First-principles data

Calculations on the initial uptake of bis(ethylcyclopentadienyl)ruthenium after the inhibitor acetic acid (100 Pa; a layer with a one-molecule gap in each cell wherever it stays, which leaves SiOCH with none) on bare Cu(111) versus methylated amorphous SiO2 (a model of SiOCH), with 2.8 Si-CH3 and 1.4 OH per nm² (precursor at 10 Pa) with transition-state theory on optB88-vdW//r2SCAN+rVV10 (no better than guessing on published processes) (remark: r2SCAN+rVV10 missed its lab check on sticking probabilities; first steps on ideal surfaces, not a film's selectivity; one patch of a glass that a learned potential made; the limits are for a further step that takes 1 s or no time; the slab may have a lower form; this approach missed its lab check on selectivity; uptake on Cu(111) is rough; uptake on SiOCH may be too high) yield a lower bound on log10 of the ratio of uptake rates, Cu(111) to SiOCH, at 150 °C of -1.4 and a maximum log10 ratio of uptake rates, Cu(111) over SiOCH, at 150 °C (upper bound) of 2.3.